Computed values

gaseous PtCl2(tmeda), name: dichloro(tetramethylethylenediamine)platinum
functional: binary-encounter-Bethe (BEB) theory on Hartree-Fock orbitals with an ωB97M-V threshold
remark: not checked against measurements
electron-impact ionization rate coefficient (Maxwellian electrons, kT = 2 eV): 1.1e-15 m³/s
electron-impact ionization rate coefficient (Maxwellian electrons, kT = 3 eV): 7.7e-15 m³/s
electron-impact ionization rate coefficient (Maxwellian electrons, kT = 5 eV): 4.5e-14 m³/s
electron-impact ionization rate coefficient (Maxwellian electrons, kT = 10 eV): 2.2e-13 m³/s

gaseous AlCl2(NC4H8), name: dichloro(pyrrolidino)aluminium
functional: binary-encounter-Bethe (BEB) theory on G0W0 levels//ωB97X-D3(BJ)
remark: not checked against measurements
electron-impact ionization rate coefficient (Maxwellian electrons, kT = 2 eV): 4.6e-16 m³/s
electron-impact ionization rate coefficient (Maxwellian electrons, kT = 3 eV): 4.1e-15 m³/s
electron-impact ionization rate coefficient (Maxwellian electrons, kT = 5 eV): 2.9e-14 m³/s
electron-impact ionization rate coefficient (Maxwellian electrons, kT = 10 eV): 1.5e-13 m³/s

gaseous CoBr(CO)2, name: bromodicarbonylcobalt
functional: binary-encounter-Bethe (BEB) theory on G0W0 levels//ωB97X-D3(BJ)
remark: not checked against measurements
electron-impact ionization rate coefficient (Maxwellian electrons, kT = 2 eV): 4.9e-16 m³/s
electron-impact ionization rate coefficient (Maxwellian electrons, kT = 3 eV): 3.4e-15 m³/s
electron-impact ionization rate coefficient (Maxwellian electrons, kT = 5 eV): 1.9e-14 m³/s
electron-impact ionization rate coefficient (Maxwellian electrons, kT = 10 eV): 9.1e-14 m³/s

gaseous Ru(MeCp)H, name: hydrido(methylcyclopentadienyl)ruthenium
functional: binary-encounter-Bethe (BEB) theory on G0W0 levels//ωB97X-D3(BJ)
remark: not checked against measurements
electron-impact ionization rate coefficient (Maxwellian electrons, kT = 2 eV): 1.7e-15 m³/s
electron-impact ionization rate coefficient (Maxwellian electrons, kT = 3 eV): 9.3e-15 m³/s
electron-impact ionization rate coefficient (Maxwellian electrons, kT = 5 eV): 4.5e-14 m³/s
electron-impact ionization rate coefficient (Maxwellian electrons, kT = 10 eV): 1.9e-13 m³/s

gaseous GeCl2(OEt), name: dichloro(ethoxo)germanium
functional: binary-encounter-Bethe (BEB) theory on G0W0 levels//ωB97X-D3(BJ)
remark: not checked against measurements
electron-impact ionization rate coefficient (Maxwellian electrons, kT = 2 eV): 3.3e-16 m³/s
electron-impact ionization rate coefficient (Maxwellian electrons, kT = 3 eV): 3e-15 m³/s
electron-impact ionization rate coefficient (Maxwellian electrons, kT = 5 eV): 2.2e-14 m³/s
electron-impact ionization rate coefficient (Maxwellian electrons, kT = 10 eV): 1.2e-13 m³/s

gaseous SiH3(NHtBu), name: (tert-butylamino)silane
functional: binary-encounter-Bethe (BEB) theory on G0W0 levels//ωB97X-D3(BJ)
remark: not checked against measurements
electron-impact ionization rate coefficient (Maxwellian electrons, kT = 2 eV): 3.7e-16 m³/s
electron-impact ionization rate coefficient (Maxwellian electrons, kT = 3 eV): 3.3e-15 m³/s
electron-impact ionization rate coefficient (Maxwellian electrons, kT = 5 eV): 2.3e-14 m³/s
electron-impact ionization rate coefficient (Maxwellian electrons, kT = 10 eV): 1.3e-13 m³/s

gaseous SbEt, name: ethylantimony
functional: binary-encounter-Bethe (BEB) theory on G0W0 levels//ωB97X-D3(BJ)
remark: not checked against measurements
electron-impact ionization rate coefficient (Maxwellian electrons, kT = 2 eV): 8.5e-16 m³/s
electron-impact ionization rate coefficient (Maxwellian electrons, kT = 3 eV): 5e-15 m³/s
electron-impact ionization rate coefficient (Maxwellian electrons, kT = 5 eV): 2.4e-14 m³/s
electron-impact ionization rate coefficient (Maxwellian electrons, kT = 10 eV): 1e-13 m³/s

gaseous GaCl2(NHtBu), name: (tert-butylamido)dichlorogallium
functional: binary-encounter-Bethe (BEB) theory on G0W0 levels//ωB97X-D3(BJ)
remark: not checked against measurements
electron-impact ionization rate coefficient (Maxwellian electrons, kT = 2 eV): 4.2e-16 m³/s
electron-impact ionization rate coefficient (Maxwellian electrons, kT = 3 eV): 3.9e-15 m³/s
electron-impact ionization rate coefficient (Maxwellian electrons, kT = 5 eV): 2.8e-14 m³/s
electron-impact ionization rate coefficient (Maxwellian electrons, kT = 10 eV): 1.6e-13 m³/s

gaseous AlCl2(OCH2CF3), name: dichloro(2,2,2-trifluoroethoxo)aluminium
functional: binary-encounter-Bethe (BEB) theory on G0W0 levels//ωB97X-D3(BJ)
remark: not checked against measurements
electron-impact ionization rate coefficient (Maxwellian electrons, kT = 2 eV): 1.9e-16 m³/s
electron-impact ionization rate coefficient (Maxwellian electrons, kT = 3 eV): 2.1e-15 m³/s
electron-impact ionization rate coefficient (Maxwellian electrons, kT = 5 eV): 1.6e-14 m³/s
electron-impact ionization rate coefficient (Maxwellian electrons, kT = 10 eV): 1e-13 m³/s

gaseous HfF4(AsH3), name: (arsine)tetrafluorohafnium
functional: binary-encounter-Bethe (BEB) theory on G0W0 levels//ωB97X-D3(BJ)
remark: not checked against measurements
electron-impact ionization rate coefficient (Maxwellian electrons, kT = 2 eV): 8.6e-17 m³/s
electron-impact ionization rate coefficient (Maxwellian electrons, kT = 3 eV): 1.1e-15 m³/s
electron-impact ionization rate coefficient (Maxwellian electrons, kT = 5 eV): 1e-14 m³/s
electron-impact ionization rate coefficient (Maxwellian electrons, kT = 10 eV): 6.7e-14 m³/s

gaseous MoCp(CO)(NO), name: carbonyl(cyclopentadienyl)(nitrosyl)molybdenum
functional: binary-encounter-Bethe (BEB) theory on G0W0 levels//ωB97X-D3(BJ)
remark: not checked against measurements
electron-impact ionization rate coefficient (Maxwellian electrons, kT = 2 eV): 1.5e-15 m³/s
electron-impact ionization rate coefficient (Maxwellian electrons, kT = 3 eV): 8.4e-15 m³/s
electron-impact ionization rate coefficient (Maxwellian electrons, kT = 5 eV): 4.2e-14 m³/s
electron-impact ionization rate coefficient (Maxwellian electrons, kT = 10 eV): 1.8e-13 m³/s

gaseous Ti(SiH3)(OMe)3, name: trimethoxo(silyl)titanium
functional: binary-encounter-Bethe (BEB) theory on G0W0 levels//ωB97X-D3(BJ)
remark: not checked against measurements
electron-impact ionization rate coefficient (Maxwellian electrons, kT = 2 eV): 6.7e-16 m³/s
electron-impact ionization rate coefficient (Maxwellian electrons, kT = 3 eV): 5.1e-15 m³/s
electron-impact ionization rate coefficient (Maxwellian electrons, kT = 5 eV): 3.2e-14 m³/s
electron-impact ionization rate coefficient (Maxwellian electrons, kT = 10 eV): 1.6e-13 m³/s

gaseous SiHCl3, name: trichlorosilane (TCS)
functional: binary-encounter-Bethe (BEB) theory on G0W0 levels//ωB97X-D3(BJ)
remark: not checked against measurements
electron-impact ionization rate coefficient (Maxwellian electrons, kT = 2 eV): 1.7e-16 m³/s
electron-impact ionization rate coefficient (Maxwellian electrons, kT = 3 eV): 1.9e-15 m³/s
electron-impact ionization rate coefficient (Maxwellian electrons, kT = 5 eV): 1.5e-14 m³/s
electron-impact ionization rate coefficient (Maxwellian electrons, kT = 10 eV): 8.8e-14 m³/s

gaseous BOCl, name: chlorooxoboron
functional: binary-encounter-Bethe (BEB) theory on G0W0 levels//ωB97X-D3(BJ)
remark: not checked against measurements
electron-impact ionization rate coefficient (Maxwellian electrons, kT = 2 eV): 4.3e-17 m³/s
electron-impact ionization rate coefficient (Maxwellian electrons, kT = 3 eV): 5.7e-16 m³/s
electron-impact ionization rate coefficient (Maxwellian electrons, kT = 5 eV): 5.2e-15 m³/s
electron-impact ionization rate coefficient (Maxwellian electrons, kT = 10 eV): 3.4e-14 m³/s

gaseous GeCl3(O2CH), name: trichloro(formato)germane
functional: binary-encounter-Bethe (BEB) theory on Hartree-Fock orbitals with an ωB97M-V threshold
remark: not checked against measurements
electron-impact ionization rate coefficient (Maxwellian electrons, kT = 2 eV): 1.4e-16 m³/s
electron-impact ionization rate coefficient (Maxwellian electrons, kT = 3 eV): 1.7e-15 m³/s
electron-impact ionization rate coefficient (Maxwellian electrons, kT = 5 eV): 1.4e-14 m³/s

gaseous AlFBr, name: bromofluoroaluminium
functional: binary-encounter-Bethe (BEB) theory on G0W0 levels//ωB97X-D3(BJ)
remark: not checked against measurements
electron-impact ionization rate coefficient (Maxwellian electrons, kT = 2 eV): 2.7e-16 m³/s
electron-impact ionization rate coefficient (Maxwellian electrons, kT = 3 eV): 2.1e-15 m³/s
electron-impact ionization rate coefficient (Maxwellian electrons, kT = 5 eV): 1.3e-14 m³/s
electron-impact ionization rate coefficient (Maxwellian electrons, kT = 10 eV): 6.3e-14 m³/s